{"formula": "In at the Σ7 (321)[-111] symmetric tilt grain boundary in bcc Mo", "case": "solute swapped for a Mo atom 0.8 Å from the plane of the boundary, one per 0.93 nm² of boundary area", "xc": "r²SCAN", "remark": "this method missed its lab check", "segregation energy relative to a substitutional site in bulk Mo (negative = favorable segregation) [eV]": -0.67}